## In6As2SeS3 in C2
DFT-PBEsol results
polycrystalline shear wave velocity: 2.291 km/s
θ$_{D}$^el: 270.2 K

## Ca4TaNbN6 in C2
DFT-HSE06 results
polycrystalline shear wave velocity: 3.485 km/s
θ$_{D}$^el: 467.2 K

## LaCo$_{2}$PtAl$_{2}$ intermetallic in No. 66
DFT-r2SCAN results
polycrystalline shear wave velocity: 2.985 km/s
θ$_{D}$^el: 390.5 K

## ordered Al$_{1.5}$Ga$_{0.5}$S$_{3}$ in No. 1
PET-OMat-S+D3(BJ) (machine-learned potential) results
polycrystalline shear wave velocity: 3.216 km/s
θ$_{D}$^el: 383.4 K

## ordered CuIn$_{0.5}$Al$_{0.5}$S$_{0.5}$Se$_{1.5}$ in No. 1
DFT-PBEsol results
polycrystalline shear wave velocity: 2.284 km/s
θ$_{D}$^el: 273.3 K

## MgOsO$_{4}$ (magnesium osmium oxide) in No. 13
DFT-PBEsol results
polycrystalline shear wave velocity: 3.100 km/s
θ$_{D}$^el: 465.3 K

## ordered MnAl$_{1.5}$In$_{0.5}$ in No. 69
DFT-HSE06 results
remark: doubtful
polycrystalline shear wave velocity: 3.051 km/s
θ$_{D}$^el: 373.8 K

## Zn$_{3}$TaVO$_{8}$ (zinc tantalum vanadium oxide) in No. 36
PET-OMAD-S (machine-learned potential) results
polycrystalline shear wave velocity: 2.670 km/s
θ$_{D}$^el: 393.5 K